{"compound": "cubic scandium oxide", "space_group": "No. 206", "system": "defect pair of Zr at the Sc position and a vacancy on the O sublattice, in its lowest form at each charge", "method": "r²SCAN", "remark": "not checked against measurements", "lowest principal value of the force dipole tensor at defect charge q = -1, Fermi level at the top of the valence band (positive when it dilates the crystal) [eV]": 2.8, "middle principal elastic dipole moment at charge -1, Fermi level at VBM (sign convention: positive expands the crystal) [eV]": 3.9, "largest principal value of the elastic dipole tensor in charge state -1 with the Fermi level at the VBM (positive for lattice expansion) [eV]": 7.4}
{"compound": "OH-terminated α-cristobalite SiO₂(101) with 4.9 single Si-OH groups per nm²", "system": "gain peak (mostly the O-H stretch of hydrogen-bonded OH bonded to Si) in the infrared difference spectrum (after less before, reacting groups only, field normal to the surface, 20 cm-1 line width) of the step O-SiMe3* + MgCp2 → O-Mg(C5H5)* + Si(C5H5)Me3 (earlier: SiMe3(NMe2) binds at O-H and loses NMe2 as HNMe2), 1.6 nm² cell", "method": "r2SCAN+rVV10", "remark": "not checked against measurements; the product may have lower forms", "IR intensity increase ΔI per cell, as one line of the same peak height [km/mol]": 3.6}
{"compound": "w-aluminum nitride", "system": "defect pair of Zn at the Al position and Zn at the Al position, charge +1, spin 3/2, about Cs symmetry, nucleus: N with 3 Al at 1.89 to 1.91 Å and 1 Zn at 2.17 Å, with the most spin, mean of 2 alike", "method": "PBEsol on HSE06 geometries", "¹⁴N Fermi contact hyperfine constant [MHz]": 3.36, "¹⁴N dipolar HFCC A_dip (A∥ = A_iso + 2A_dip) [MHz]": 6.28, "C_Q(¹⁴N) [MHz]": 3.71, "spin-up minus spin-down electron count in the atom's Voronoi cell [electrons]": 0.413}
{"compound": "clean In-adatom InN(0001)-(2×2) surface", "system": "reaction CH4(g) → CH3* + H* (dissociative adsorption; CH3 goes to the In rest atom and H to the In adatom) at an adatom and the nearest rest atom (bare In and bare In), 1.30 nm² cell", "method": "r2SCAN+rVV10", "remark": "its electronic state is in doubt; the path was followed in a higher electronic state", "C-In bond length of the newly formed bond in the product [Å]": 2.18, "H-In bond length of the newly formed bond in the product [Å]": 2.04}
{"compound": "α-Al2O3", "space_group": "R-3c", "system": "As on O's site, net spin 1 μB at charge +4 and 0 μB at charge +3", "method": "HSE06", "remark": "it has rearranged away from the named sites; an unsure charge correction; such energies were too low in their lab check", "vertical transition energy for radiative electron capture, initial charge state +4 [eV]": 3.50, "vertical photoionization energy for electron emission from charge state +3 [eV]": 6.68, "vertical PL energy, valence band hole captured by the defect at q = +3 [eV]": 1.43, "vertical absorption energy for exciting a valence band electron to the defect at charge +4 [eV]": 4.61}
{"compound": "amorphous indium gallium zinc oxide with an atomic ratio of In:Ga:Zn = 2:3:1", "system": "Ga atom (bonded to 4 O; to 5 O without the defect; 3.01 Å from the defect) at an O vacancy (charge +2; the missing O was bonded to 1 In and 2 Ga; nearest metals Ga at 2.0 Å, In at 2.0 Å, Ga at 3.0 Å, Ga at 3.1 Å and Ga at 3.5 Å)", "method": "r²SCAN", "remark": "such values missed their lab check; a learned potential made the glass", "C_Q(⁷¹Ga) [MHz]": -25.6, "EFG asymmetry parameter η": 0.38}
{"compound": "reaction Si3H8* → SiH3SiH2* + SiH3* on Ni-terminated δ-Ni2Si(100) (axes b < a < c) precovered with 5.7 Cl per nm²", "system": "1.05 nm² cell", "method": "rev-vdW-DF2", "remark": "not checked against measurements; an adsorbed state may be short-lived; it may split as it lands; the layer rearranges into a higher form than its reference, and a lower one may exist; an adsorbate has partly split", "ΔE of reaction with adsorbates at infinite separation [eV]": -1.59}
{"compound": "cubic Mg₃CdTe₄ (magnesium cadmium telluride)", "space_group": "No. 215", "system": "Al at the Cd position, an ordered alloy", "method": "r2SCAN+rVV10", "number of unpaired electrons (q = +1)": 0.0, "number of unpaired electrons (q = 0)": 1, "number of unpaired electrons (q = -1)": 0.0}
{"compound": "Mo–O bond cleavage in MoO₂(OH)-OMoO₂OH (a cluster model of MoO₃) by HF₂⁻ in aqueous solution", "system": "3 further explicit waters, etchant at 1 mol/L, a path on which the metal first binds the new group", "method": "r2SCAN-D4/SMD//B3LYP-D4", "remark": "this method missed its lab check; includes the metal's uptake of water; the metal may hold too few waters; forms with a further bridge, which can be much lower, were left out", "Gibbs free energy of the product complex relative to the separated reactants at 25 °C [kJ mol⁻¹]": -51.0}
{"compound": "aminated m-HfO₂(001) (3.8 bridging NH₂, 3.8 bridging OH per nm²) with adsorbed CO₂", "system": "coverage 0.95 per nm², reacted: CH2NO2 (with NH2 from the surface, on Hf)", "method": "rev-vdW-DF2//r2SCAN+rVV10", "remark": "not checked against measurements; the surface is metastable, as it has a lower form; other products may be lower", "adsorption energy with surface reaction, referenced to the gas-phase molecule (exothermic negative) [eV]": -1.04}
{"compound": "4H-SiC", "space_group": "P63mc", "system": "Ga on C's site, 4H polytype, hexagonal (h) C site, neutral, 1 unpaired electron, 1e20 defects/cm³, averaged over directions", "method": "HSE06 (partly with r2SCAN force constants) + T-matrix and Boltzmann transport", "remark": "the same calculation in r2SCAN missed its lab check; leaves out scattering by the defect's spin or reorientation; rough, as its electronic state depends on the k-points", "lattice contribution to thermal conductivity at 300 K including boundary scattering with L_b = 20 nm [W/m·K]": 22.3, "lattice contribution to thermal conductivity at 300 K including boundary scattering with L_b = 100 nm [W/m·K]": 41.2, "lattice contribution to thermal conductivity at 300 K including boundary scattering with L_b = 1000 nm [W/m·K]": 61.2}
{"compound": "clean TiN(100) surface", "system": "ordered monolayer of the carboxylic acid C19H38O2 (R-COOH → RCOO* + ½ H2, R = octadecyl)", "method": "r2SCAN+rVV10 on rev-vdW-DF2 geometries", "remark": "this kind of calculation missed its lab check", "surface density that minimises the energy per adsorbed molecule (3.2, 3.74 and 4.48 compared) [molecules/nm²]": 4.48}
{"compound": "HCOOH(ads) → HCO(ads) + OH(ads) on Cp-precovered Ir(211) (1.6 (Cp) per nm²)", "system": "1.82 nm² cell", "method": "harmonic transition-state theory on rev-vdW-DF2", "remark": "this method missed its lab check on clean surfaces' barriers", "log10(k_f/s⁻¹) at 200 °C": 7.6, "log10(k_f/s⁻¹) at 300 °C": 8.3, "log10(k_f/s⁻¹) at 400 °C": 8.8, "log₁₀(k_−1/s⁻¹), reverse step, per site with θ = 1 for each reacting adsorbate, T = 300 °C": 1.3}
{"compound": "Fe at the Σ3 symmetric tilt boundary with (112) boundary plane and [1-10] tilt axis in fcc Cu", "system": "one solute atom per 0.63 nm²", "method": "PBEsol", "remark": "only its sign in r2SCAN was checked against measurements", "Rice-Wang change in work of separation per solute atom, solute at its most stable site on either fracture surface (negative if embrittling) [eV]": -0.02}
{"compound": "amorphous In-Ga oxide (In:Ga = 2:1)", "system": "O atom (bonded to 4 In; 2.80 Å from the defect) at interstitial H (charge -1; as a hydroxyl; nearest metals Ga at 2.5 Å, In at 2.6 Å, In at 2.7 Å, Ga at 2.8 Å and In at 3.5 Å)", "method": "LAK on r2SCAN geometries", "remark": "such values missed their lab check; a learned potential made the glass; it may ionize in a larger cell; metals trap two of the electrons, and in HSE06 such forms are almost never as stable as charge +1", "¹⁷O NMR quadrupolar coupling parameter C_Q [MHz]": 3.16}
{"compound": "amorphous GeSe", "system": "reaction Ge-Ge + H2O → Ge-OH + H-Ge of one molecule with one Ge-Ge bond, at one 2.59 Å bond picked for a low transition state and for a low product, with the attacked Ge bonded to 2 Se and 1 Ge, and the leaving Ge to 3 Se and 1 Ge at angles of 107°, 116° and 122° to the bond", "method": "PBE0-D3(BJ) on r2SCAN+rVV10 geometries", "remark": "not checked against measurements; a learned potential made the glass", "E(pre-reaction complex) − E(empty glass) − E(free molecule) [eV]": -0.03}